Relaxed structures from a DFT study of a regular Hf-O bond near the interface of HfO2 on Ge(001)

They can include metastable forms and reference structures, such as a clean host or a free molecule. Learned potentials proposed many of the starting structures, and made any amorphous part.

A reaction's end (Ge88H6Hf37O87), relaxed in r2SCAN:
218
Lattice="11.3521 0 0 0 11.3521 0 -0.0988 -0.4446 27.7928" pbc="T T T"
Ge 0.409 2.462 0.449
Ge 11.08 8.803 0.436
Ge 8.184 5.508 0.529
Ge 5.895 7.945 0.501
Ge 2.703 0.051 0.6
Ge 3.335 4.994 0.646
Ge 8.756 0.001 0.673
Ge 5.144 3.228 0.661
Ge 9.833 7.035 1.669
Ge 7.09 9.803 1.711
Ge 4.223 1.38 1.944
Ge 1.483 4.1 1.938
Ge 4.217 6.899 1.929
Ge 1.318 9.907 1.945
Ge 10.111 1.429 2.036
Ge 6.953 4.099 2.044
Ge 11.3 5.615 3.146
Ge 2.781 8.417 3.249
Ge 8.492 8.426 3.238
Ge 5.675 11.225 3.205
Ge 8.515 2.756 3.349
Ge 2.79 2.683 3.446
Ge 5.647 5.606 3.454
Ge 0.015 11.273 3.481
Ge 7.085 1.272 4.685
Ge 9.916 4.243 4.705
Ge 1.361 6.984 4.653
Ge 4.232 9.846 4.675
Ge 9.876 9.816 4.745
Ge 4.214 4.147 4.796
Ge 7.087 7.064 4.761
Ge 1.413 1.323 4.894
Ge 8.471 -0.097 6.143
Ge 5.674 2.71 6.128
Ge 2.771 5.593 6.123
Ge 11.321 8.394 6.115
Ge 5.639 8.461 6.149
Ge 11.304 2.802 6.174
Ge 8.501 5.638 6.16
Ge 2.858 11.23 6.205
Ge 7.065 4.172 7.536
Ge 4.182 7.023 7.532
Ge 4.274 1.331 7.599
Ge 9.874 1.347 7.558
Ge 1.38 4.213 7.586
Ge 9.917 7.031 7.598
Ge 1.38 9.803 7.556
Ge 7.061 9.88 7.575
Ge 11.306 -0.101 8.942
Ge 5.601 5.588 8.928
Ge 5.671 -0.086 9.026
Ge 2.813 2.773 8.963
Ge 8.485 2.79 8.979
Ge -0.022 5.62 9.017
Ge 2.772 8.397 8.997
Ge 8.51 8.5 8.983
Ge 1.393 1.307 10.322
Ge 7.035 7.053 10.275
Ge 7.103 1.362 10.41
Ge 4.188 4.207 10.415
Ge 9.927 4.182 10.411
Ge 4.189 9.84 10.372
Ge 1.338 7.042 10.485
Ge 9.952 9.866 10.478
Ge 8.491 5.732 11.68
Ge 5.606 8.399 11.739
Ge 2.729 -0.132 11.764
Ge 0.002 2.682 11.781
Ge 5.627 2.76 11.771
Ge 8.566 0.004 11.866
Ge 2.709 5.574 11.879
Ge 0.042 8.527 12
Ge 7.153 4.204 13.001
Ge 4.116 1.352 13.107
Ge 7.017 9.924 13.07
Ge 4.115 7.066 13.222
Ge 1.265 4.117 13.298
Ge 9.876 7.035 13.293
Ge 9.953 1.431 13.392
Ge 1.266 10.176 13.471
Ge 5.81 5.692 14.309
Ge 5.472 -0.144 14.42
Ge 8.909 3.369 14.445
Ge 10.705 5.089 14.489
Ge 8.177 8.377 14.522
Ge 3.045 8.88 14.583
Ge 2.695 2.587 14.659
O 6.75 7.234 14.716
O 4.371 10.017 15.246
Ge 0.034 0.603 15.297
H 3.082 5.667 15.363
H 6.28 0.529 15.546
O 1.691 1.392 15.68
O 3.845 3.261 15.752
H 11.155 5.347 15.918
O 8.139 3.118 15.991
O 5.76 5.284 16.052
O 2.605 8.414 16.21
O 2.903 5.656 16.304
O 8.011 8.814 16.251
O 10.921 10.732 16.433
O 10.613 2.017 16.475
H 11.242 2.745 16.55
O 8.444 5.946 16.694
Hf 6.614 7.138 16.858
O -0.012 7.949 17.086
O 4.952 8.018 17.268
O 8.127 0.482 17.448
O 4.337 0.586 17.362
Hf 7.447 4.202 17.486
Hf 4.098 4.339 17.523
Hf 1.767 7.009 17.479
Hf 4.091 9.795 17.529
O 5.731 3.027 17.596
O 2.125 10.557 17.61
O 2.314 3.244 17.934
O 0.282 5.64 17.895
Hf 6.258 1.105 17.957
Hf 2.437 1.172 17.952
Hf 0.238 9.765 18.144
O 6.129 10.29 18.144
Hf 9.829 6.755 18.198
Hf 8.197 9.847 18.151
Hf 9.806 1.56 18.431
O 5.889 5.598 18.396
O 7.651 7.717 18.533
O 0.555 1.123 18.754
O 2.869 5.639 18.774
O 8.102 2.698 18.87
O 10.554 3.488 18.943
O 9.861 8.678 18.905
O 9.848 10.952 18.95
O 8.381 5.237 18.98
O 1.806 8.29 18.993
Hf 1.036 4.238 19.188
O 3.975 9.837 19.562
O 4.247 3.717 19.835
O 5.796 0.957 19.86
O 2.926 1.063 19.913
Hf 6.852 6.441 19.952
O 10.267 6.235 20.114
O 0.607 10.232 20.147
O 7.735 10.168 20.13
Hf 9.19 4.042 20.451
O 5.999 8.155 20.531
Hf 5.734 10.227 20.584
O 10.15 1.545 20.716
O 1.297 2.909 20.772
Hf 3.457 5.433 20.789
Hf 2.427 9.101 20.799
Hf 0.931 0.884 20.864
Hf 4.487 2.072 20.936
O 1.35 5.445 20.893
Hf 9.576 10.264 20.976
O 7.937 5.452 21.343
O 3.393 7.349 21.308
O 5.426 5.756 21.453
O 10.55 4.34 21.902
Hf 10.972 6.657 21.934
O 9.51 8.483 21.916
O 8.16 3.037 22.017
O 0.906 8.281 22.127
O 4.191 9.542 22.054
O 2.01 10.83 22.086
O 5.443 0.306 22.238
O 10.871 -0.236 22.373
O 8.366 0.09 22.371
Hf 5.186 7.736 22.41
O 3.25 1.749 22.5
O 5.399 3.139 22.535
O 3.114 4.404 22.496
Hf 1.072 3.94 22.551
Hf 9.605 1.73 22.738
Hf 6.845 4.496 22.745
O 6.763 9.177 22.772
O 0.364 2.023 23.2
Hf 3.659 -0.132 23.337
O 9.59 6.414 23.436
O 6.783 6.662 23.389
O 0.818 5.791 23.481
Hf 0.631 9.798 23.472
Hf 8.401 8.148 23.699
Hf 6.802 -0.256 23.771
Hf 3.86 3.214 23.981
O 4.607 7.462 24.331
O 2.475 9.802 24.318
O 9.565 3.358 24.413
O 10.357 9 24.465
O 9.382 0.922 24.649
O 1.842 3.663 24.586
O 6.811 1.571 24.744
O 7.375 4.522 24.714
O 5.023 10.425 24.652
O 3.067 1.38 24.919
O 4.841 4.708 24.869
O 8.011 9.855 24.921
O 0.337 -0.182 25.108
Hf 1.086 1.715 25.137
Hf 9.363 5.332 25.106
Hf 6.075 6.266 25.306
Hf 1.486 5.713 25.421
O 8.13 6.966 25.5
Hf 3.694 8.835 25.597
Hf 9.766 10.571 25.616
Hf 8.331 2.365 25.668
O 2.219 7.493 25.784
O 11.035 5.685 26.127
O 11.17 2.414 26.603
O 5.272 7.801 26.65
O 2.592 4.825 26.869
H 0.278 7.998 26.903
O 8.531 0.561 26.995
H 5.524 2.389 27.044
O 8.641 4.089 26.954
O 3.409 9.944 27.251
O 1.558 0.854 27.578
O 6.693 6.022 27.613
O 9.871 9.75 27.608

A reaction's end (Ge88H6Hf37O87), relaxed in HSE06:
218
Lattice="11.3521 0 0 0 11.3521 0 -0.0988 -0.4446 27.7928" pbc="T T T"
Ge 11.069 8.815 0.427
Ge 0.393 2.471 0.494
Ge 8.178 5.532 0.516
Ge 5.881 7.967 0.498
Ge 2.696 0.058 0.597
Ge 8.757 -0.007 0.658
Ge 5.114 3.252 0.672
Ge 3.312 5.027 0.699
Ge 9.831 7.039 1.666
Ge 7.084 9.812 1.714
Ge 4.212 1.388 1.949
Ge 1.307 9.915 1.945
Ge 1.475 4.098 1.978
Ge 6.947 4.116 2.034
Ge 4.23 6.914 1.961
Ge 10.096 1.414 2.052
Ge 11.287 5.621 3.155
Ge 8.485 8.425 3.235
Ge 5.67 11.232 3.204
Ge 8.501 2.76 3.343
Ge 2.772 8.426 3.252
Ge 2.786 2.677 3.467
Ge 5.653 5.606 3.468
Ge 0.009 11.268 3.493
Ge 7.079 1.275 4.685
Ge 9.904 4.242 4.704
Ge 1.355 6.986 4.654
Ge 9.867 9.809 4.749
Ge 4.225 9.852 4.673
Ge 4.217 4.145 4.803
Ge 7.09 7.066 4.767
Ge 1.401 1.318 4.906
Ge 5.67 2.704 6.134
Ge 2.766 5.593 6.12
Ge 11.312 8.385 6.118
Ge 5.629 8.46 6.144
Ge 8.465 11.253 6.141
Ge 11.289 2.8 6.175
Ge 8.496 5.633 6.164
Ge 2.852 11.227 6.207
Ge 7.064 4.164 7.538
Ge 4.178 7.02 7.53
Ge 4.266 1.323 7.6
Ge 9.865 1.342 7.562
Ge 1.38 4.203 7.577
Ge 9.916 7.016 7.603
Ge 1.375 9.794 7.552
Ge 7.054 9.87 7.568
Ge 11.302 -0.113 8.935
Ge 5.594 5.578 8.92
Ge 5.663 -0.098 9.015
Ge 2.806 2.765 8.963
Ge 8.477 2.783 8.988
Ge -0.023 5.595 9.013
Ge 2.765 8.394 8.996
Ge 8.498 8.482 8.975
Ge 1.367 1.313 10.32
Ge 7.02 7.039 10.27
Ge 7.072 1.353 10.399
Ge 4.173 4.211 10.411
Ge 9.938 4.162 10.419
Ge 4.195 9.826 10.371
Ge 1.341 7.02 10.471
Ge 9.918 9.876 10.458
Ge 2.772 -0.082 11.74
Ge 8.492 5.712 11.659
Ge 5.592 8.369 11.742
Ge 8.541 0.015 11.848
Ge -0.009 2.655 11.814
Ge 5.608 2.759 11.763
Ge 2.704 5.563 11.889
Ge -0.031 8.458 11.941
Ge 7.215 4.128 12.97
Ge 7.016 9.901 13.038
Ge 4.128 1.369 13.161
Ge 4.179 6.962 13.242
Ge 1.275 4.119 13.308
Ge 9.849 7.002 13.297
Ge 1.472 9.892 13.311
Ge 9.988 1.307 13.405
Ge 5.904 5.632 14.286
Ge 5.485 -0.18 14.412
Ge 8.948 3.274 14.452
Ge 10.695 5.056 14.471
Ge 8.174 8.371 14.512
Ge 3.172 8.72 14.64
Ge 2.587 2.528 14.697
O 6.775 7.21 14.67
Ge 0.233 0.008 14.872
O 4.341 10.021 15.205
H 6.307 0.471 15.535
O 1.394 1.336 15.496
H 11.149 5.347 15.89
O 8.12 3.097 15.972
O 5.85 5.214 15.997
O 3.455 2.808 16.165
O 2.587 8.43 16.238
O 7.998 8.812 16.222
H 0.163 2.135 16.274
O 10.927 10.724 16.335
O 2.987 5.603 16.394
O 10.665 2.499 16.618
O 8.469 5.946 16.67
Hf 6.597 7.12 16.826
H 10.867 3.376 16.98
O 0.023 7.867 17.029
O 4.996 8.104 17.135
O 4.371 0.543 17.368
Hf 7.372 4.195 17.445
Hf 1.813 6.88 17.436
O 8.13 0.471 17.475
O 5.675 3.033 17.593
Hf 3.916 4.364 17.604
Hf 4.06 9.824 17.551
O 2.119 10.641 17.553
Hf 2.481 1.281 17.834
O 0.244 5.559 17.855
Hf 6.27 1.126 17.985
Hf 0.275 9.682 18.075
O 2.155 3.308 18.171
Hf 9.831 6.686 18.158
Hf 8.195 9.807 18.155
O 6.132 10.301 18.224
O 5.824 5.638 18.349
Hf 9.796 1.511 18.486
O 7.597 7.713 18.509
O 0.558 1.126 18.671
O 8.054 2.684 18.849
O 9.862 8.592 18.797
O 8.312 5.239 18.948
O 2.757 5.654 18.941
O 1.838 8.301 18.915
O 9.885 10.869 18.87
O 10.48 3.451 19.035
Hf 0.892 4.319 19.37
O 3.966 9.852 19.563
O 2.934 1.118 19.821
O 5.79 0.986 19.877
O 4.241 3.765 19.923
Hf 6.788 6.448 19.915
O 10.297 6.085 20.146
O 0.611 10.194 20.096
O 7.771 10.183 20.133
Hf 9.072 4.03 20.446
O 5.986 8.17 20.519
O 10.106 1.352 20.637
Hf 5.758 10.248 20.556
Hf 0.993 0.857 20.719
Hf 2.431 9.098 20.757
O 1.275 2.886 20.859
Hf 3.418 5.429 20.898
Hf 4.477 2.09 20.952
Hf 9.587 10.413 20.985
O 1.267 5.461 21.078
O 7.879 5.47 21.315
O 3.374 7.364 21.34
O 5.391 5.788 21.47
O 10.458 3.938 21.918
Hf 10.982 6.742 21.942
O 9.565 8.575 21.909
O 8.064 3.028 22.002
O 4.204 9.569 22.028
O 2.037 10.833 22.013
O 0.921 8.301 22.146
O 5.451 0.337 22.228
O 10.932 -0.147 22.386
O 8.388 0.16 22.378
Hf 5.186 7.781 22.402
O 3.25 1.76 22.513
O 5.357 3.181 22.56
O 3.049 4.42 22.596
Hf 9.67 1.85 22.743
Hf 1.017 3.902 22.656
Hf 6.812 4.526 22.742
O 6.776 9.229 22.733
Hf 3.67 -0.12 23.307
O 0.358 2.054 23.395
O 9.536 6.439 23.358
O 6.771 6.713 23.371
O 0.625 5.728 23.55
Hf 0.63 9.858 23.457
Hf 6.819 -0.201 23.745
Hf 8.4 8.202 23.65
Hf 3.861 3.23 24.028
O 4.613 7.5 24.329
O 2.468 9.862 24.304
O 9.518 3.401 24.417
O 10.357 9.046 24.444
O 9.368 0.969 24.633
O 5.024 10.44 24.627
O 1.854 3.694 24.696
O 7.362 4.594 24.698
O 6.79 1.6 24.777
O 3.103 1.411 24.944
O 4.839 4.735 24.908
O 8.007 9.891 24.89
O 0.333 -0.169 25.148
Hf 9.353 5.385 25.067
Hf 1.128 1.712 25.244
Hf 6.078 6.307 25.291
Hf 1.434 5.733 25.468
O 8.132 7.013 25.465
Hf 3.682 8.863 25.57
Hf 9.753 10.609 25.594
Hf 8.322 2.385 25.672
O 2.191 7.523 25.704
O 10.977 5.742 26.169
O 11.153 2.432 26.662
O 5.24 7.818 26.661
O 8.611 4.121 26.941
H 0.299 8.015 26.909
O 8.53 0.563 26.997
O 2.521 4.957 26.971
H 5.474 2.404 27.052
O 3.381 9.953 27.243
O 1.558 0.884 27.607
O 6.71 6.077 27.623
O 9.86 9.749 27.595

A reaction's end (Ge88H6Hf37O87), relaxed in HSE06:
218
Lattice="11.3521 0 0 0 11.3521 0 -0.0988 -0.4446 27.7928" pbc="T T T"
Ge 0.405 2.436 0.465
Ge 8.175 5.501 0.527
Ge 5.89 7.938 0.5
Ge 11.085 8.774 0.456
Ge 2.697 0.032 0.611
Ge 5.122 3.221 0.668
Ge 3.317 4.99 0.653
Ge 8.778 11.307 0.679
Ge 9.827 7.012 1.682
Ge 7.089 9.785 1.718
Ge 4.216 1.365 1.95
Ge 1.476 4.08 1.947
Ge 4.219 6.885 1.936
Ge 10.111 1.403 2.049
Ge 6.946 4.086 2.041
Ge 1.319 9.888 1.962
Ge 11.295 5.596 3.152
Ge 8.488 8.407 3.245
Ge 5.676 11.213 3.205
Ge 8.51 2.74 3.346
Ge 2.784 8.399 3.257
Ge 2.787 2.667 3.452
Ge 5.646 5.591 3.457
Ge 0.019 11.256 3.497
Ge 7.084 1.258 4.685
Ge 9.911 4.226 4.705
Ge 1.359 6.966 4.655
Ge 4.234 9.833 4.676
Ge 9.873 9.799 4.749
Ge 4.213 4.131 4.797
Ge 7.085 7.049 4.766
Ge 1.413 1.31 4.905
Ge 5.673 2.695 6.128
Ge 2.769 5.578 6.123
Ge 11.321 8.377 6.117
Ge 8.471 11.242 6.143
Ge 11.3 2.789 6.176
Ge 8.5 5.622 6.162
Ge 5.638 8.449 6.151
Ge 2.863 11.216 6.209
Ge 7.063 4.158 7.536
Ge 4.18 7.011 7.529
Ge 4.277 1.319 7.602
Ge 9.871 1.335 7.559
Ge 1.379 4.2 7.585
Ge 9.917 7.016 7.6
Ge 1.38 9.789 7.554
Ge 7.061 9.868 7.574
Ge 11.304 -0.114 8.937
Ge 5.599 5.575 8.922
Ge 5.675 -0.097 9.027
Ge 2.811 2.761 8.961
Ge 8.484 2.778 8.981
Ge -0.021 5.606 9.016
Ge 2.772 8.385 8.995
Ge 8.51 8.49 8.981
Ge 1.394 1.291 10.317
Ge 7.034 7.041 10.267
Ge 7.105 1.35 10.414
Ge 4.187 4.198 10.41
Ge 9.929 4.17 10.41
Ge 4.192 9.83 10.366
Ge 1.338 7.03 10.48
Ge 9.954 9.854 10.475
Ge 8.494 5.725 11.671
Ge 5.609 8.389 11.73
Ge 2.727 -0.151 11.757
Ge 0.007 2.67 11.775
Ge 5.621 2.748 11.766
Ge 8.572 -0.006 11.868
Ge 2.713 5.568 11.873
Ge 0.05 8.518 11.989
Ge 7.146 4.201 12.984
Ge 4.105 1.345 13.101
Ge 7.014 9.916 13.062
Ge 4.113 7.067 13.217
Ge 1.267 4.112 13.286
Ge 9.873 7.037 13.279
Ge 9.956 1.43 13.39
Ge 1.249 10.175 13.462
Ge 5.816 5.697 14.299
Ge 5.46 -0.156 14.408
Ge 8.899 3.369 14.431
Ge 10.7 5.084 14.466
Ge 8.177 8.375 14.516
Ge 3.031 8.878 14.578
Ge 2.683 2.584 14.656
O 6.759 7.229 14.704
O 4.352 10.017 15.227
Ge 0.008 0.635 15.32
H 3.109 5.706 15.374
H 6.277 0.511 15.531
O 1.664 1.404 15.668
O 3.819 3.26 15.755
H 11.15 5.337 15.897
O 8.133 3.136 15.976
O 5.761 5.288 16.034
O 2.601 8.408 16.203
O 8.011 8.816 16.239
O 2.905 5.661 16.306
O 10.929 10.731 16.423
O 10.592 2.014 16.492
H 11.197 2.759 16.556
O 8.443 5.955 16.691
Hf 6.614 7.141 16.844
O -0.011 7.944 17.082
O 4.963 8.039 17.241
O 4.328 0.588 17.358
O 8.114 0.488 17.472
Hf 7.442 4.209 17.478
Hf 4.088 4.334 17.519
Hf 1.76 7.007 17.476
Hf 4.086 9.802 17.517
O 5.728 3.034 17.593
O 2.12 10.562 17.605
O 2.311 3.242 17.941
O 0.277 5.635 17.89
Hf 6.243 1.108 17.959
Hf 2.428 1.171 17.96
Hf 0.233 9.76 18.14
Hf 9.826 6.752 18.187
Hf 8.189 9.847 18.155
O 6.118 10.303 18.154
O 5.886 5.608 18.378
Hf 9.793 1.562 18.46
O 7.635 7.728 18.523
O 0.548 1.13 18.757
O 2.858 5.633 18.774
O 8.101 2.721 18.869
O 9.85 8.676 18.874
O 9.845 10.946 18.95
O 10.547 3.49 18.956
O 8.368 5.255 18.971
O 1.796 8.292 18.985
Hf 1.031 4.238 19.19
O 3.968 9.833 19.548
O 4.238 3.725 19.843
O 5.778 0.968 19.86
O 2.918 1.068 19.915
Hf 6.838 6.455 19.938
O 10.259 6.232 20.111
O 0.611 10.236 20.139
O 7.729 10.184 20.131
Hf 9.184 4.077 20.446
O 6.001 8.169 20.536
Hf 5.722 10.238 20.568
O 10.139 1.519 20.72
O 1.282 2.909 20.774
Hf 3.45 5.44 20.788
Hf 2.423 9.105 20.787
Hf 0.925 0.882 20.862
Hf 4.479 2.082 20.945
O 1.346 5.441 20.891
Hf 9.563 10.293 20.988
O 7.92 5.471 21.328
O 3.391 7.356 21.306
O 5.418 5.769 21.44
O 10.544 4.358 21.903
Hf 10.965 6.662 21.933
O 9.512 8.507 21.918
O 8.165 3.062 22.008
O 4.191 9.556 22.035
O 0.905 8.283 22.114
O 2.007 10.83 22.081
O 5.438 0.313 22.239
O 10.877 -0.231 22.374
O 8.366 0.108 22.388
Hf 5.18 7.751 22.404
O 3.246 1.753 22.503
O 5.391 3.147 22.544
Hf 1.062 3.951 22.545
O 3.103 4.406 22.492
Hf 9.594 1.743 22.745
Hf 6.836 4.513 22.733
O 6.761 9.188 22.782
O 0.35 2.038 23.198
Hf 3.654 -0.13 23.332
O 9.581 6.426 23.43
O 6.77 6.681 23.371
O 0.809 5.798 23.477
Hf 0.636 9.794 23.461
Hf 8.399 8.157 23.694
Hf 6.791 -0.261 23.775
Hf 3.843 3.227 23.98
O 4.61 7.479 24.329
O 2.483 9.79 24.299
O 9.541 3.358 24.422
O 10.369 8.996 24.462
O 1.826 3.671 24.585
O 9.456 0.922 24.664
O 7.355 4.574 24.688
O 5.015 10.445 24.654
O 6.88 1.552 24.772
O 3.042 1.393 24.912
O 4.822 4.717 24.87
O 8.031 9.872 24.91
O 0.364 -0.201 25.109
Hf 1.063 1.714 25.124
Hf 9.335 5.338 25.096
Hf 6.069 6.274 25.29
Hf 1.469 5.714 25.423
O 8.116 6.984 25.486
Hf 3.682 8.828 25.6
Hf 9.79 10.553 25.617
Hf 8.394 2.318 25.709
O 2.211 7.491 25.777
O 11.013 5.685 26.11
O 11.156 2.379 26.622
O 5.26 7.794 26.657
O 8.623 4.092 26.945
O 2.558 4.84 26.889
H 0.303 7.955 26.937
O 8.563 0.521 27.008
H 5.495 2.374 27.051
O 3.395 9.936 27.253
O 1.545 0.829 27.614
O 6.704 6.035 27.622
O 9.885 9.712 27.613
